DFT results

formula  space group  system  method  remark  ionization potential [eV]
(010) In3Al2N2P3 surface  Imm2  d_slab = 5.8 Å  TASK  -  4.7
(100) Rb2GeClBr3 surface  Immm  d_slab = 10.3 Å  PBEsol+D3(BJ)  -  4.6
FeGeO3 clinopyroxene  C2/c  (001) surface, 10.0 Å film  HSE12  doubtful: this k-mesh is coarse for a metal  6.4
(100) ordered Ga0.8Al0.2As surface  I-4  d_slab = 18.0 Å  PBEsol  -  4.5
HoPO4  I41/amd  (110) surface, 4.9 Å film  r²SCAN+SOC  -  7.7
(100) Ruddlesden-Popper Ba2ZrO4 surface  -  d_slab = 10.4 Å  HSE06  -  4.5
(010) Bi2Te2Se surface  P21/m  d_slab = 6.5 Å  TM  doubtful: the cell's symmetry or starting geometry may have kept it from a lower structure  5.0
(110) BiSO3F surface  P21/m  d_slab = 7.6 Å  LDA  -  6.6